Relaxed structures from a DFT study of the reaction S-H* + ZnEt2 → S-ZnEt* + C2H6 (first ligand exchange) on Ge(100)-(2×1), with one SH and one H on each dimer, and every SH on the same side of the row

They can include metastable forms and reference structures, such as a clean host or a free molecule. Learned potentials proposed many of the starting structures, and made any amorphous part.

A slab (C4Ge56H34S4Zn), relaxed in r2SCAN+rVV10 with the first 32 atoms held:
99
Lattice="11.3135 0 0 0 11.3135 0 0 0 30" pbc="T T F"
H 3.677 0.849 6.008
H 9.332 0.846 6.002
H 4.809 1.98 6.006
H 10.468 1.982 6.001
H 0.847 3.673 6.001
H 6.505 3.678 6.008
H 1.982 4.81 6.002
H 7.637 4.81 6.006
H 3.674 6.501 6
H 9.333 6.506 6.008
H 4.812 7.637 6.001
H 10.465 7.64 6.005
H 0.85 9.334 6.009
H 6.503 9.33 6.001
H 1.98 10.467 6.006
H 7.641 10.466 6
Ge 2.828 0 6.938
Ge 8.485 0 6.938
Ge 0 2.828 6.938
Ge 5.657 2.828 6.938
Ge 2.828 5.657 6.938
Ge 8.485 5.657 6.938
Ge 0 8.485 6.938
Ge 5.657 8.485 6.938
Ge 1.414 1.414 8.353
Ge 7.071 1.414 8.353
Ge 4.243 4.243 8.353
Ge 9.899 4.243 8.353
Ge 1.414 7.071 8.353
Ge 7.071 7.071 8.353
Ge 4.243 9.899 8.353
Ge 9.899 9.899 8.353
Ge 11.293 0.022 9.763
Ge 2.806 2.85 9.761
Ge 8.508 2.807 9.755
Ge 0.022 5.634 9.755
Ge 5.634 5.681 9.762
Ge 2.849 8.465 9.756
Ge 8.462 8.507 9.761
Ge 5.677 11.291 9.755
Ge 4.245 1.412 11.085
Ge 7.078 4.244 11.082
Ge 9.901 7.067 11.084
Ge 1.418 9.898 11.089
Ge 9.897 1.417 11.253
Ge 1.413 4.247 11.253
Ge 4.238 7.077 11.255
Ge 7.064 9.9 11.253
Ge 5.67 2.823 12.441
Ge 0.01 8.471 12.446
Ge 8.495 5.649 12.455
Ge 2.843 11.303 12.456
Ge 8.473 0.008 12.705
Ge 11.308 2.838 12.711
Ge 2.819 5.669 12.714
Ge 5.642 8.496 12.719
Ge 1.496 1.339 13.98
Ge 6.983 1.489 14.013
Ge 4.321 4.164 13.973
Ge 9.828 4.327 14.028
Ge 7.146 6.998 13.988
Ge 1.329 7.153 14.031
Ge 9.971 9.818 13.967
Ge 4.162 9.988 14.045
Ge 3.355 2.312 15.248
Ge 6.209 5.101 15.235
Ge 9.009 7.967 15.247
Ge 0.514 10.792 15.232
Ge 5.141 0.531 15.309
Ge 7.976 3.332 15.275
Ge 10.786 6.186 15.301
Ge 2.295 9.013 15.302
H 5.563 0.175 16.735
H 8.307 2.991 16.735
H 11.138 5.829 16.752
H 2.64 8.638 16.751
S 11.131 0.336 17.191
S 2.515 3.088 17.183
H 4.882 6.496 17.185
S 8.406 8.757 17.259
S 5.788 5.527 17.416
H 3.656 3.695 17.577
H 7.806 7.613 17.65
H 3.234 11.116 17.619
H 10.694 10.487 17.717
H 10.804 3.114 18.437
C 3.195 11.135 18.719
H 4.86 1.214 18.972
H 2.943 10.111 19.019
H 5.366 10.841 18.978
Zn 1.754 1.034 19.226
C 4.563 0.208 19.287
H 0.653 4.099 19.307
C 11.186 3.344 19.437
H 10.369 3.819 19.991
C 0.404 2.098 20.148
H 4.554 0.212 20.38
H 10.883 1.417 20.36
H 0.8 2.377 21.131

A slab (C4Ge56H34S4Zn), relaxed in r2SCAN+rVV10 with the first 32 atoms held:
99
Lattice="11.3135 0 0 0 11.3135 0 0 0 30" pbc="T T F"
H 3.677 0.849 6.008
H 9.332 0.846 6.002
H 4.809 1.98 6.006
H 10.468 1.982 6.001
H 0.847 3.673 6.001
H 6.505 3.678 6.008
H 1.982 4.81 6.002
H 7.637 4.81 6.006
H 3.674 6.501 6
H 9.333 6.506 6.008
H 4.812 7.637 6.001
H 10.465 7.64 6.005
H 0.85 9.334 6.009
H 6.503 9.33 6.001
H 1.98 10.467 6.006
H 7.641 10.466 6
Ge 2.828 0 6.938
Ge 8.485 0 6.938
Ge 0 2.828 6.938
Ge 5.657 2.828 6.938
Ge 2.828 5.657 6.938
Ge 8.485 5.657 6.938
Ge 0 8.485 6.938
Ge 5.657 8.485 6.938
Ge 1.414 1.414 8.353
Ge 7.071 1.414 8.353
Ge 4.243 4.243 8.353
Ge 9.899 4.243 8.353
Ge 1.414 7.071 8.353
Ge 7.071 7.071 8.353
Ge 4.243 9.899 8.353
Ge 9.899 9.899 8.353
Ge 11.295 0.019 9.761
Ge 8.506 2.809 9.758
Ge 2.806 2.85 9.759
Ge 0.019 5.636 9.758
Ge 5.633 5.681 9.758
Ge 2.851 8.463 9.758
Ge 8.463 8.507 9.76
Ge 5.678 11.292 9.758
Ge 4.244 1.416 11.086
Ge 7.07 4.248 11.084
Ge 9.896 7.07 11.089
Ge 1.419 9.895 11.089
Ge 9.899 1.414 11.248
Ge 1.41 4.242 11.251
Ge 4.243 7.072 11.255
Ge 7.07 9.9 11.253
Ge 5.664 2.829 12.447
Ge 8.485 5.652 12.456
Ge 0.008 8.475 12.453
Ge 2.839 11.306 12.454
Ge 8.482 0.007 12.708
Ge 11.303 2.832 12.709
Ge 2.821 5.66 12.708
Ge 5.657 8.488 12.716
Ge 1.493 1.342 13.99
Ge 6.995 1.501 14.006
Ge 4.313 4.165 13.989
Ge 9.817 4.323 14.013
Ge 7.153 6.998 14.007
Ge 1.328 7.132 14.019
Ge 9.97 9.816 13.989
Ge 4.18 9.984 14.021
Ge 2.313 8.997 15.25
Ge 0.547 10.764 15.235
Ge 5.154 0.529 15.28
Ge 3.367 2.292 15.252
Ge 7.955 3.358 15.279
Ge 6.171 5.137 15.261
Ge 10.784 6.169 15.286
Ge 9.02 7.959 15.272
H 5.559 0.191 16.716
H 8.319 2.987 16.727
H 11.141 5.764 16.717
H 2.66 8.649 16.718
H 10.584 0.857 17.201
S 2.782 3.032 17.288
S 5.576 5.853 17.317
S 8.338 8.576 17.308
S 0.145 11.171 17.422
H 9.445 9.313 17.547
H 4.813 4.773 17.593
H 2.04 5.982 17.617
H 5.347 9.39 17.64
H 2.417 1.818 17.747
H 3.296 10.829 18.085
H 0.534 7.953 18.17
Zn 3.598 7.775 18.46
C 2.13 6.509 18.575
C 4.785 9.305 18.578
H 4.692 0.163 18.937
C 0.81 7.206 18.923
C 4.03 10.606 18.868
H 11.281 6.509 18.994
H 2.356 5.735 19.316
H 5.539 9.124 19.352
H 3.473 10.555 19.807
H 0.868 7.734 19.878

A slab (C4Ge56H34S4Zn), relaxed in r2SCAN+rVV10 with the first 32 atoms held:
99
Lattice="11.3135 0 0 0 11.3135 0 0 0 30" pbc="T T F"
H 3.677 0.849 6.008
H 9.332 0.846 6.002
H 4.809 1.98 6.006
H 10.468 1.982 6.001
H 0.847 3.673 6.001
H 6.505 3.678 6.008
H 1.982 4.81 6.002
H 7.637 4.81 6.006
H 3.674 6.501 6
H 9.333 6.506 6.008
H 4.812 7.637 6.001
H 10.465 7.64 6.005
H 0.85 9.334 6.009
H 6.503 9.33 6.001
H 1.98 10.467 6.006
H 7.641 10.466 6
Ge 2.828 0 6.938
Ge 8.485 0 6.938
Ge 0 2.828 6.938
Ge 5.657 2.828 6.938
Ge 2.828 5.657 6.938
Ge 8.485 5.657 6.938
Ge 0 8.485 6.938
Ge 5.657 8.485 6.938
Ge 1.414 1.414 8.353
Ge 7.071 1.414 8.353
Ge 4.243 4.243 8.353
Ge 9.899 4.243 8.353
Ge 1.414 7.071 8.353
Ge 7.071 7.071 8.353
Ge 4.243 9.899 8.353
Ge 9.899 9.899 8.353
Ge 11.294 0.02 9.76
Ge 2.807 2.849 9.761
Ge 8.507 2.807 9.758
Ge 0.021 5.635 9.758
Ge 5.634 5.68 9.759
Ge 2.85 8.464 9.758
Ge 8.462 8.507 9.761
Ge 5.675 11.295 9.758
Ge 4.241 1.413 11.092
Ge 7.068 4.243 11.085
Ge 9.899 7.068 11.087
Ge 1.417 9.896 11.09
Ge 9.901 1.413 11.25
Ge 1.413 4.245 11.253
Ge 4.242 7.073 11.253
Ge 7.067 9.903 11.251
Ge 5.662 2.826 12.452
Ge 8.488 5.649 12.453
Ge 0.007 8.474 12.453
Ge 2.838 11.299 12.459
Ge 8.478 0.008 12.706
Ge -0.001 2.828 12.709
Ge 2.826 5.663 12.711
Ge 5.649 8.495 12.713
Ge 1.493 1.333 13.991
Ge 6.993 1.497 14.011
Ge 4.314 4.164 13.996
Ge 9.816 4.307 14.011
Ge 7.146 7.002 13.993
Ge 1.344 7.149 14.021
Ge 9.97 9.822 13.985
Ge 4.168 9.977 14.035
Ge 6.185 5.128 15.247
Ge 9.045 7.923 15.243
Ge 5.147 0.528 15.28
Ge 3.358 2.288 15.256
Ge 7.962 3.348 15.285
Ge 10.807 6.151 15.266
Ge 2.284 9.026 15.275
Ge 0.503 10.799 15.259
H 5.544 0.192 16.72
H 8.323 2.988 16.733
H 11.126 5.813 16.728
H 2.634 8.646 16.735
S 11.178 0.142 17.305
S 2.576 2.796 17.287
S 5.466 5.717 17.307
S 8.471 8.395 17.386
H 10.152 10.58 17.359
H 5.336 9.233 17.55
H 2.087 5.829 17.64
H 6.564 6.448 17.6
H 3.725 3.338 17.734
H 9.626 7.928 17.895
H 3.44 10.783 18.25
Zn 3.567 7.683 18.445
C 4.857 9.134 18.533
C 2.135 6.381 18.587
H 1.179 6.913 18.674
C 4.215 10.46 18.953
H 4.941 11.278 19.02
H 5.663 8.866 19.226
H 3.249 4.868 19.707
H 1.506 4.638 19.766
C 2.294 5.399 19.752
H 3.733 10.383 19.931
H 2.265 5.911 20.716

A slab (C4Ge56H34S4Zn), relaxed in r2SCAN+rVV10 with the first 32 atoms held:
99
Lattice="11.3135 0 0 0 11.3135 0 0 0 30" pbc="T T F"
H 3.677 0.849 6.008
H 9.332 0.846 6.002
H 4.809 1.98 6.006
H 10.468 1.982 6.001
H 0.847 3.673 6.001
H 6.505 3.678 6.008
H 1.982 4.81 6.002
H 7.637 4.81 6.006
H 3.674 6.502 6
H 9.333 6.506 6.008
H 4.812 7.638 6.001
H 10.465 7.64 6.005
H 0.85 9.334 6.009
H 6.503 9.33 6.001
H 1.98 10.467 6.006
H 7.641 10.466 6
Ge 2.828 0 6.938
Ge 8.485 0 6.938
Ge 0 2.828 6.938
Ge 5.657 2.828 6.938
Ge 2.828 5.657 6.938
Ge 8.485 5.657 6.938
Ge 0 8.485 6.938
Ge 5.657 8.485 6.938
Ge 1.414 1.414 8.353
Ge 7.071 1.414 8.353
Ge 4.243 4.243 8.353
Ge 9.899 4.243 8.353
Ge 1.414 7.071 8.353
Ge 7.071 7.071 8.353
Ge 4.243 9.899 8.353
Ge 9.899 9.899 8.353
Ge 11.293 0.022 9.76
Ge 2.808 2.849 9.763
Ge 8.508 2.807 9.758
Ge 0.023 5.633 9.757
Ge 5.634 5.678 9.76
Ge 2.849 8.465 9.758
Ge 8.46 8.509 9.759
Ge 5.676 11.294 9.758
Ge 4.245 1.413 11.094
Ge 7.072 4.242 11.085
Ge 9.901 7.072 11.077
Ge 1.416 9.901 11.088
Ge 9.904 1.419 11.254
Ge 1.413 4.242 11.256
Ge 4.235 7.067 11.251
Ge 7.066 9.904 11.252
Ge 8.497 5.651 12.442
Ge 0.006 8.476 12.442
Ge 5.666 2.825 12.456
Ge 2.836 11.305 12.46
Ge 8.483 0.01 12.703
Ge 0 2.835 12.722
Ge 2.819 5.659 12.719
Ge 5.644 8.486 12.704
Ge 1.498 1.335 14.007
Ge 7.007 1.499 14.015
Ge 4.321 4.165 14.003
Ge 9.822 4.333 14.017
Ge 7.148 6.996 13.972
Ge 1.325 7.152 14.017
Ge 9.976 9.824 13.972
Ge 4.157 9.962 14.023
Ge 9.001 7.973 15.24
Ge 5.159 0.502 15.255
Ge 3.381 2.283 15.27
Ge 7.98 3.351 15.289
Ge 6.208 5.126 15.251
Ge 10.779 6.193 15.289
Ge 2.287 9.005 15.287
Ge 0.511 10.791 15.258
H 5.554 0.123 16.695
H 8.377 3.005 16.726
H 11.14 5.832 16.736
H 2.639 8.593 16.721
H 5.066 6.856 17.007
S 8.376 8.777 17.241
S 11.206 0.282 17.253
S 2.757 2.854 17.363
S 5.699 5.725 17.375
H 3.698 3.818 17.477
H 7.744 7.648 17.626
H 6.105 2.777 17.724
H 10.638 10.449 17.677
H 4.993 9.298 17.808
H 2.855 10.681 17.992
H 7.777 0.965 18.315
Zn 4.681 0.956 18.686
C 6.089 2.3 18.715
C 4.423 9.372 18.742
H 3.802 8.471 18.815
C 3.597 10.661 18.8
C 7.47 1.725 19.042
H 8.256 2.49 19.053
H 5.83 3.1 19.418
H 5.154 9.319 19.554
H 3.01 10.688 19.726
H 7.482 1.246 20.024

A slab (Ge56H24S4), relaxed in r2SCAN+rVV10 with the first 32 atoms held:
84
Lattice="11.3135 0 0 0 11.3135 0 0 0 30" pbc="T T F"
H 3.677 0.849 6.008
H 9.332 0.846 6.002
H 4.809 1.98 6.006
H 10.468 1.982 6.001
H 0.847 3.673 6.001
H 6.505 3.678 6.008
H 1.982 4.81 6.002
H 7.637 4.81 6.006
H 3.674 6.502 6
H 9.333 6.506 6.008
H 4.812 7.638 6.001
H 10.465 7.64 6.005
H 0.85 9.334 6.009
H 6.503 9.33 6.001
H 1.98 10.467 6.006
H 7.641 10.466 6
Ge 2.828 0 6.938
Ge 8.485 0 6.938
Ge 0 2.828 6.938
Ge 5.657 2.828 6.938
Ge 2.828 5.657 6.938
Ge 8.485 5.657 6.938
Ge 0 8.485 6.938
Ge 5.657 8.485 6.938
Ge 1.414 1.414 8.353
Ge 7.071 1.414 8.353
Ge 4.243 4.243 8.353
Ge 9.899 4.243 8.353
Ge 1.414 7.071 8.353
Ge 7.071 7.071 8.353
Ge 4.243 9.899 8.353
Ge 9.899 9.899 8.353
Ge 11.291 0.021 9.762
Ge 8.506 2.809 9.759
Ge 2.806 2.85 9.76
Ge 0.019 5.637 9.758
Ge 5.636 5.678 9.762
Ge 2.85 8.464 9.758
Ge 8.464 8.506 9.763
Ge 5.68 11.29 9.756
Ge 4.244 1.409 11.082
Ge 7.073 4.243 11.092
Ge 9.897 7.068 11.092
Ge 1.413 9.894 11.088
Ge 9.896 1.417 11.254
Ge 1.411 4.246 11.251
Ge 4.244 7.075 11.253
Ge 7.069 9.9 11.255
Ge 5.663 2.816 12.449
Ge 2.838 11.302 12.447
Ge 8.489 5.652 12.464
Ge 0.006 8.475 12.457
Ge 8.477 0.006 12.713
Ge 11.306 2.838 12.709
Ge 2.823 5.666 12.707
Ge 5.654 8.49 12.718
Ge 1.492 1.338 13.974
Ge 6.987 1.489 14.023
Ge 4.315 4.162 13.981
Ge 9.825 4.324 14.027
Ge 7.149 6.999 14.013
Ge 1.333 7.145 14.025
Ge 9.969 9.818 13.991
Ge 4.164 9.981 14.024
Ge 3.348 2.297 15.245
Ge 6.193 5.099 15.247
Ge 0.522 10.792 15.242
Ge 5.13 0.525 15.292
Ge 7.971 3.34 15.282
Ge 10.791 6.181 15.294
Ge 9.015 7.96 15.277
Ge 2.3 9.013 15.281
H 5.489 0.165 16.74
H 8.314 2.988 16.736
H 11.162 5.813 16.738
H 2.655 8.661 16.735
H 4.588 6.249 17.116
S 11.075 0.071 17.272
S 2.558 2.862 17.268
S 8.314 8.526 17.325
S 5.671 5.504 17.402
H 9.43 9.223 17.621
H 0.932 0.585 17.697
H 3.707 3.442 17.674

A slab (C2Ge56H28S4Zn), relaxed in r2SCAN+rVV10 with the first 32 atoms held:
91
Lattice="11.3135 0 0 0 11.3135 0 0 0 30" pbc="T T F"
H 3.677 0.849 6.008
H 9.332 0.846 6.002
H 4.809 1.98 6.006
H 10.468 1.982 6.001
H 0.847 3.673 6.001
H 6.505 3.678 6.008
H 1.982 4.81 6.002
H 7.637 4.81 6.006
H 3.674 6.501 6
H 9.333 6.506 6.008
H 4.812 7.637 6.001
H 10.465 7.64 6.005
H 0.85 9.334 6.009
H 6.503 9.33 6.001
H 1.98 10.467 6.006
H 7.641 10.466 6
Ge 2.828 0 6.938
Ge 8.485 0 6.938
Ge 0 2.828 6.938
Ge 5.657 2.828 6.938
Ge 2.828 5.657 6.938
Ge 8.485 5.657 6.938
Ge 0 8.485 6.938
Ge 5.657 8.485 6.938
Ge 1.414 1.414 8.353
Ge 7.071 1.414 8.353
Ge 4.243 4.243 8.353
Ge 9.899 4.243 8.353
Ge 1.414 7.071 8.353
Ge 7.071 7.071 8.353
Ge 4.243 9.899 8.353
Ge 9.899 9.899 8.353
Ge 11.292 0.022 9.762
Ge 8.509 2.806 9.754
Ge 2.806 2.85 9.76
Ge 0.018 5.638 9.759
Ge 5.634 5.68 9.761
Ge 2.848 8.466 9.757
Ge 8.465 8.505 9.762
Ge 5.68 11.289 9.755
Ge 4.247 1.412 11.081
Ge 7.079 4.244 11.081
Ge 9.899 7.071 11.095
Ge 1.413 9.898 11.09
Ge 1.41 4.245 11.25
Ge 9.896 1.415 11.253
Ge 4.238 7.077 11.252
Ge 7.07 9.898 11.253
Ge 5.677 2.816 12.437
Ge 2.84 11.308 12.45
Ge 8.488 5.65 12.46
Ge 0.01 8.478 12.462
Ge 8.48 0.002 12.711
Ge 11.302 2.841 12.71
Ge 2.818 5.664 12.706
Ge 5.652 8.489 12.714
Ge 1.48 1.335 13.982
Ge 7.003 1.498 14.016
Ge 4.348 4.184 13.955
Ge 9.819 4.325 14.028
Ge 7.133 6.984 13.999
Ge 1.336 7.145 14.031
Ge 9.973 9.822 13.997
Ge 4.164 9.979 14.02
Ge 3.382 2.307 15.187
Ge 5.151 0.519 15.279
Ge 7.956 3.358 15.283
Ge 6.172 5.132 15.301
Ge 10.781 6.187 15.293
Ge 8.996 7.961 15.253
Ge 2.314 9.003 15.288
Ge 0.541 10.778 15.253
H 5.498 0.163 16.728
H 8.325 2.981 16.727
H 11.14 5.827 16.742
H 2.672 8.657 16.74
S 2.806 3.187 17.223
S 0.041 0.256 17.296
S 5.567 5.724 17.338
S 8.392 8.711 17.278
H 7.675 7.608 17.589
H 2.515 2.009 17.811
H 10.895 10.399 17.778
Zn 5.23 3.651 18.089
H 6.584 1.589 18.538
H 4.232 0.659 18.667
C 5.809 2.101 19.117
C 4.715 1.12 19.532
H 6.317 2.499 20.002
H 5.114 0.302 20.141
H 3.931 1.605 20.119

A slab (C2Ge56H28S4Zn), relaxed in r2SCAN+rVV10 with the first 32 atoms held:
91
Lattice="11.3135 0 0 0 11.3135 0 0 0 30" pbc="T T F"
H 3.677 0.849 6.008
H 9.332 0.846 6.002
H 4.809 1.98 6.006
H 10.468 1.982 6.001
H 0.847 3.673 6.001
H 6.505 3.678 6.008
H 1.982 4.81 6.002
H 7.637 4.81 6.006
H 3.674 6.501 6
H 9.333 6.506 6.008
H 4.812 7.637 6.001
H 10.465 7.64 6.005
H 0.85 9.334 6.009
H 6.503 9.33 6.001
H 1.98 10.467 6.006
H 7.641 10.466 6
Ge 2.828 0 6.938
Ge 8.485 0 6.938
Ge 0 2.828 6.938
Ge 5.657 2.828 6.938
Ge 2.828 5.657 6.938
Ge 8.485 5.657 6.938
Ge 0 8.485 6.938
Ge 5.657 8.485 6.938
Ge 1.414 1.414 8.353
Ge 7.071 1.414 8.353
Ge 4.243 4.243 8.353
Ge 9.899 4.243 8.353
Ge 1.414 7.071 8.353
Ge 7.071 7.071 8.353
Ge 4.243 9.899 8.353
Ge 9.899 9.899 8.353
Ge 11.292 0.023 9.762
Ge 2.808 2.848 9.762
Ge 8.508 2.804 9.755
Ge 0.027 5.631 9.755
Ge 5.633 5.679 9.761
Ge 2.847 8.467 9.758
Ge 8.463 8.508 9.759
Ge 5.674 11.297 9.76
Ge 4.241 1.415 11.099
Ge 7.069 4.233 11.08
Ge 9.903 7.065 11.075
Ge 1.419 9.906 11.093
Ge 7.068 9.904 11.248
Ge 9.9 1.419 11.255
Ge 1.416 4.24 11.256
Ge 4.235 7.075 11.252
Ge 8.5 5.638 12.431
Ge 0.006 8.474 12.443
Ge 5.663 2.827 12.462
Ge 2.832 11.312 12.473
Ge 8.472 0.014 12.708
Ge 0.002 2.828 12.721
Ge 2.824 5.659 12.716
Ge 5.648 8.496 12.703
Ge 7.131 6.967 13.945
Ge 1.493 1.342 14.028
Ge 6.986 1.494 14.03
Ge 4.328 4.176 14.004
Ge 9.816 4.315 14.014
Ge 1.33 7.146 14.015
Ge 9.98 9.833 13.974
Ge 4.174 9.983 14.031
Ge 8.999 7.941 15.181
Ge 5.126 0.535 15.3
Ge 3.356 2.325 15.282
Ge 7.952 3.365 15.277
Ge 6.179 5.153 15.298
Ge 10.79 6.169 15.281
Ge 2.321 8.988 15.28
Ge 0.545 10.747 15.26
H 5.499 0.166 16.743
H 8.335 2.995 16.723
H 11.154 5.816 16.727
H 2.659 8.631 16.734
H 10.305 0.594 17.172
S 8.103 8.565 17.193
S 2.682 2.961 17.317
S 5.602 5.797 17.327
S 0.029 11.087 17.426
H 3.713 3.82 17.487
H 9.276 8.93 17.753
Zn 7.676 6.152 18.077
H 9.739 4.8 18.541
H 10.657 7.168 18.599
C 9.232 5.591 19.105
C 10.217 6.695 19.481
H 8.842 5.107 20.006
H 11.049 6.309 20.078
H 9.741 7.486 20.065

A slab (C2Ge56H28S4Zn), relaxed in r2SCAN+rVV10 with the first 32 atoms held:
91
Lattice="11.3135 0 0 0 11.3135 0 0 0 30" pbc="T T F"
H 3.677 0.849 6.008
H 9.332 0.846 6.002
H 4.809 1.98 6.006
H 10.468 1.982 6.001
H 0.847 3.673 6.001
H 6.505 3.678 6.008
H 1.982 4.81 6.002
H 7.637 4.81 6.006
H 3.674 6.501 6
H 9.333 6.506 6.008
H 4.812 7.637 6.001
H 10.465 7.64 6.005
H 0.85 9.334 6.009
H 6.503 9.33 6.001
H 1.98 10.467 6.006
H 7.641 10.466 6
Ge 2.828 0 6.938
Ge 8.485 0 6.938
Ge 0 2.828 6.938
Ge 5.657 2.828 6.938
Ge 2.828 5.657 6.938
Ge 8.485 5.657 6.938
Ge 0 8.485 6.938
Ge 5.657 8.485 6.938
Ge 1.414 1.414 8.353
Ge 7.071 1.414 8.353
Ge 4.243 4.243 8.353
Ge 9.899 4.243 8.353
Ge 1.414 7.071 8.353
Ge 7.071 7.071 8.353
Ge 4.243 9.899 8.353
Ge 9.899 9.899 8.353
Ge 11.291 0.023 9.761
Ge 8.509 2.806 9.755
Ge 2.806 2.851 9.761
Ge 0.019 5.637 9.758
Ge 5.634 5.678 9.761
Ge 2.847 8.467 9.758
Ge 8.464 8.506 9.761
Ge 5.678 11.291 9.756
Ge 4.246 1.413 11.085
Ge 7.078 4.242 11.082
Ge 9.901 7.071 11.092
Ge 1.412 9.901 11.091
Ge 4.236 7.072 11.25
Ge 9.898 1.416 11.255
Ge 1.409 4.244 11.252
Ge 7.07 9.901 11.251
Ge 5.675 2.816 12.444
Ge 2.834 -0.001 12.454
Ge 8.491 5.649 12.454
Ge 0.009 8.478 12.46
Ge 8.482 0.004 12.711
Ge 11.302 2.841 12.717
Ge 2.817 5.662 12.709
Ge 5.65 8.487 12.704
Ge 1.481 1.339 14
Ge 7.007 1.498 14.022
Ge 4.347 4.186 13.965
Ge 9.815 4.327 14.03
Ge 7.137 6.989 13.985
Ge 1.332 7.144 14.03
Ge 9.974 9.823 13.994
Ge 4.158 9.969 14.008
Ge 3.403 2.295 15.197
Ge 5.153 0.499 15.263
Ge 7.951 3.365 15.291
Ge 6.172 5.151 15.296
Ge 10.775 6.191 15.293
Ge 8.992 7.966 15.251
Ge 2.311 9 15.287
Ge 0.536 10.777 15.258
H 5.466 0.14 16.721
H 8.326 2.99 16.733
H 11.138 5.829 16.741
H 2.678 8.651 16.736
S 0.017 0.242 17.3
S 2.953 3.079 17.306
S 5.553 5.795 17.315
S 8.375 8.721 17.269
H 7.645 7.624 17.573
H 10.815 10.395 17.75
H 2.787 1.866 17.869
Zn 5.381 3.714 18.09
H 6.385 1.436 18.343
C 6.136 2.215 19.072
H 8.171 2.977 19.281
H 5.348 1.792 19.704
C 7.37 2.571 19.903
H 7.776 1.695 20.418
H 7.145 3.321 20.664

A slab (C2Ge56H28S4Zn), relaxed in r2SCAN+rVV10 with the first 32 atoms held:
91
Lattice="11.3135 0 0 0 11.3135 0 0 0 30" pbc="T T F"
H 3.677 0.849 6.008
H 9.332 0.846 6.002
H 4.809 1.98 6.006
H 10.468 1.982 6.001
H 0.847 3.673 6.001
H 6.505 3.678 6.008
H 1.982 4.81 6.002
H 7.637 4.81 6.006
H 3.674 6.502 6
H 9.333 6.506 6.008
H 4.812 7.638 6.001
H 10.465 7.64 6.005
H 0.85 9.334 6.009
H 6.503 9.33 6.001
H 1.98 10.467 6.006
H 7.641 10.466 6
Ge 2.828 0 6.938
Ge 8.485 0 6.938
Ge 0 2.828 6.938
Ge 5.657 2.828 6.938
Ge 2.828 5.657 6.938
Ge 8.485 5.657 6.938
Ge 0 8.485 6.938
Ge 5.657 8.485 6.938
Ge 1.414 1.414 8.353
Ge 7.071 1.414 8.353
Ge 4.243 4.243 8.353
Ge 9.899 4.243 8.353
Ge 1.414 7.071 8.353
Ge 7.071 7.071 8.353
Ge 4.243 9.899 8.353
Ge 9.899 9.899 8.353
Ge 11.291 0.022 9.76
Ge 8.503 2.809 9.759
Ge 2.806 2.852 9.761
Ge 0.02 5.638 9.757
Ge 5.636 5.677 9.762
Ge 2.851 8.461 9.756
Ge 8.463 8.507 9.762
Ge 5.68 11.292 9.755
Ge 4.25 1.416 11.08
Ge 7.071 4.243 11.095
Ge 9.898 7.07 11.09
Ge 1.419 9.898 11.081
Ge 9.895 1.417 11.25
Ge 1.409 4.248 11.252
Ge 4.241 7.07 11.253
Ge 7.068 9.901 11.254
Ge 0.011 8.481 12.45
Ge 2.848 11.302 12.437
Ge 5.659 2.821 12.459
Ge 8.494 5.65 12.461
Ge 8.473 0.014 12.711
Ge 11.303 2.836 12.706
Ge 2.823 5.66 12.713
Ge 5.652 8.488 12.711
Ge 1.519 1.357 13.956
Ge 6.989 1.497 14.028
Ge 4.305 4.156 13.998
Ge 9.82 4.317 14.03
Ge 7.145 6.994 13.996
Ge 1.336 7.151 14.018
Ge 9.966 9.821 13.983
Ge 4.175 9.985 14.015
Ge 0.556 10.792 15.188
Ge 5.127 0.53 15.284
Ge 3.344 2.305 15.3
Ge 7.951 3.36 15.291
Ge 6.167 5.134 15.252
Ge 10.799 6.174 15.286
Ge 9.026 7.95 15.252
Ge 2.324 9.003 15.276
H 5.495 0.154 16.729
H 8.313 2.998 16.74
H 11.159 5.827 16.738
H 2.671 8.645 16.725
S 11.299 0.35 17.23
S 2.735 2.897 17.337
S 5.559 5.885 17.275
S 8.523 8.738 17.296
H 4.841 4.782 17.585
H 8.058 7.568 17.772
H 11.008 10.483 17.812
Zn 2.415 0.819 18.086
H 3.784 10.078 18.522
H 1.435 9.138 18.665
C 3.009 10.585 19.107
C 1.924 9.598 19.528
H 3.522 10.985 19.989
H 2.332 8.779 20.129
H 1.143 10.076 20.124
